Simulation summary

1. monoclinic Ga6N5P (Cm), +3% biaxial strain in the (001) plane: PET-MAD-S 1.6 (machine-learned potential) ΔE vs. the undeformed cell 19.30 meV per atom, mean in-plane stress (negative in compression) 7.953 GPa
2. Cu3AsS4 (Pmn21), +0.5% biaxial strain in the (001) plane: PBE+D3(BJ) ΔE vs. the undeformed cell 0.455 meV per atom, mean in-plane stress (negative in compression) 0.809 GPa
3. Sc4InN5 (C2/m), -0.8% biaxial strain in the (001) plane: PBE ΔE vs. the undeformed cell 2.052 meV per atom, mean in-plane stress (negative in compression) -3.321 GPa
4. tetragonal strontium barium ruthenium oxide SrBaRu2O6 (P4/mmm), -1.5% biaxial strain in the (001) plane, other dimensions held: MACE-MPA-0 (machine-learned potential) ΔE vs. the undeformed cell 6.983 meV per atom, mean in-plane stress (negative in compression) -5.988 GPa
5. rutile ZnF2 (P42/mnm), +2.4% biaxial strain in the (001) plane, other dimensions held: PET-OMAD-S (machine-learned potential) ΔE vs. the undeformed cell 8.224 meV per atom, mean in-plane stress (negative in compression) 4.365 GPa
6. zinc-blende SiGe (F-43m), -2% uniaxial strain along [111]: PBEsol ΔE vs. the undeformed cell 4.415 meV per atom, uniaxial stress (+ tensile, − compressive) -3.269 GPa
7. monoclinic SSeSn (Cm), +1.6% biaxial strain in the (001) plane: PET-OMat-S+D3(BJ) (machine-learned potential) ΔE vs. the undeformed cell 3.925 meV per atom, mean in-plane stress (negative in compression) 1.525 GPa
8. smithsonite (ZnCO3) (R-3c), +0.5% uniaxial strain along [1-100]: PBEsol ΔE vs. the undeformed cell 0.111 meV per atom, uniaxial stress (+ tensile, − compressive) 0.944 GPa
9. triclinic As2GaIn5P4 (P1), -3% uniaxial strain along [010], other dimensions held: MACE-MPA-0+D3(BJ) (machine-learned potential) ΔE vs. the undeformed cell 8.206 meV per atom, uniaxial stress (+ tensile, − compressive) -3.475 GPa
10. BaSrO2 (R-3m), -4.5% biaxial strain in the (0001) plane, other dimensions held: PBE ΔE vs. the undeformed cell 50.06 meV per atom, mean in-plane stress (negative in compression) -9.726 GPa
11. anatase titanium(IV) oxide, -2.4% uniaxial strain along [001]: Buckingham (force field) ΔE vs. the undeformed cell 3.534 meV per atom, uniaxial stress (+ tensile, − compressive) -4.191 GPa
12. thortveitite-type magnesium diarsenate, -3% biaxial strain in the (010) plane: PBEsol ΔE vs. the undeformed cell 9.609 meV per atom, mean in-plane stress (negative in compression) -4.194 GPa
13. monoclinic GeO6Si2 (C2), +0.5% uniaxial strain along [010]: PBE ΔE vs. the undeformed cell -0.001 meV per atom, uniaxial stress (+ tensile, − compressive) 0.339 GPa
14. CdZn3S4 (P3m1), +0.75% biaxial strain in the (10-10) plane: PBE ΔE vs. the undeformed cell 0.862 meV per atom, mean in-plane stress (negative in compression) 0.849 GPa
15. rhombohedral indium aluminum nitride InAlN2 (R3m), +0.8% uniaxial strain along [0001]: revTPSS ΔE vs. the undeformed cell 0.667 meV per atom, uniaxial stress (+ tensile, − compressive) 2.404 GPa
16. spinel MnS4Sc2, -0.8% uniaxial strain along [001]: SevenNet-0 (machine-learned potential) ΔE vs. the undeformed cell 0.181 meV per atom, uniaxial stress (+ tensile, − compressive) -0.337 GPa
17. GeSi7 (R3), -3% biaxial strain in the (0001) plane: PBEsol (remark: doubtful) ΔE vs. the undeformed cell 19.81 meV per atom
18. monoclinic GeO8Si3 (C2), +1.2% uniaxial strain along [010]: PBEsol ΔE vs. the undeformed cell 0.086 meV per atom, uniaxial stress (+ tensile, − compressive) 0.550 GPa
19. hexagonal AsCuF3Li4 (P6/mmm), +2.25% uniaxial strain along [0001]: PET-OMat-S (machine-learned potential) ΔE vs. the undeformed cell 1.684 meV per atom, uniaxial stress (+ tensile, − compressive) 1.775 GPa
20. rhombohedral C2N3Nb5 (R-3m), +3% biaxial strain in the (10-10) plane, other dimensions held: PET-OMAD-S (machine-learned potential) ΔE vs. the undeformed cell 36.02 meV per atom, mean in-plane stress (negative in compression) 16.76 GPa
21. monoclinic Ga4SSe7Tl4 (Pm), +2% biaxial strain in the (001) plane: vdW-DF-C09 ΔE vs. the undeformed cell 4.825 meV per atom, mean in-plane stress (negative in compression) 1.371 GPa
22. monoclinic HfSSe (P2_1/m), -0.8% uniaxial strain along [001]: LDA ΔE vs. the undeformed cell 0.727 meV per atom, uniaxial stress (+ tensile, − compressive) -1.040 GPa
23. TiSnS4 (P-3m1), -2.4% biaxial strain in the (0001) plane: PBE+D3(BJ) ΔE vs. the undeformed cell 13.25 meV per atom, mean in-plane stress (negative in compression) -4.376 GPa
24. trigonal S3SeW2 (P3m1), +1% biaxial strain in the (0001) plane, other dimensions held: GFN1-xTB (tight binding) ΔE vs. the undeformed cell 2.493 meV per atom, mean in-plane stress (negative in compression) 2.253 GPa